Computed values

amorphous InGaZnO₄ (a-InGaZnO₄), O atom (of a hydroxyl; neighbours Ga at 1.91 Å (which has 5 O), In at 2.27 Å (6 O), In at 2.57 Å (6 O); H at 0.982 Å; 0.98 Å from the defect) at interstitial H (charge +1; as a hydroxyl; nearest metals Ga at 2.4 Å, In at 2.5 Å, In at 2.7 Å, In at 2.9 Å and In at 3.0 Å), convolved with a 1 eV broadening function, energies calibrated on the observed peak of ZnO / r²SCAN with a full core hole (remark: such values missed their lab check; a learned potential made the glass) / onset of the O K-edge absorption (where the cross-section reaches 0.25 Mb) 533.38 eV / centroid of the O K-edge absorption (over 528 to 548 eV) 539.52 eV / peak energy of the O K-edge absorption (1st of 4 peaks) 536.0 eV / peak energy of the O K-edge absorption (2nd of 4 peaks) 539.1 eV / peak energy of the O K-edge absorption (3rd of 4 peaks) 542.3 eV / peak energy of the O K-edge absorption (4th of 4 peaks) 543.9 eV